compound, space group, system, method, result
Zr2S3, "R-3, #148", "scandium incorporated on the zirconium sublattice (ScZr) (site 2 of 3), site fraction 1/16", r²SCAN, DOS within ~0.4 eV of E_F 0.405 states/eV per atom
Co4Al3Ge, Pmmm, "Mn substituting for Co (next to 8 Al), 1 in 16", GGA-PBEsol, DOS within ~0.4 eV of E_F 0.568 states/eV per atom; DOS spin polarization near E_F 13.40 %; total magnetization of the cell 3.215 μ_B; maximum spin magnetic moment on a single atom 0.388 μ_B
Ta2Mo2S3Se5, "P3m1, #156", "neutral sulfur antisite on the selenium site (SSe) (site 1 of 5), calculated in a cell of 48 atoms", TM, DOS within ~0.4 eV of E_F 0.364 states/eV per atom
Y4Ir3Au, "P4/mmm, #123", "tantalum incorporated on the yttrium sublattice (TaY) (13-fold site), 6.25% Ta doping", HISS, DOS within ~0.4 eV of E_F 0.367 states/eV per atom